crystal & system & method & Cu 2p3/2 BE (vs. E$_F$, one-point calibration to experiment) [eV] & binding energy offset of the copper 2p3/2 photoemission peak from the substrate's own peak [eV] & initial-state component of the Cu 2p3/2 binding energy shift with respect to the substrate line [eV] & final-state contribution to the Cu 2p3/2 core-level shift relative to the substrate peak [eV] \\
\hline
Cu(111) (clean surface) & surface Cu atom (bonded to 9 Cu, and to O of the adsorbate; 0.1 Å above the adsorbate-free surface's top heavy atom; one of 2 alike) beside intact adsorbed NO2, surface concentration Γ = 1.14 nm⁻² & r2SCAN ΔSCF on r2SCAN+rVV10 geometries & 932.52 & -0.28 & -0.17 & -0.11 \\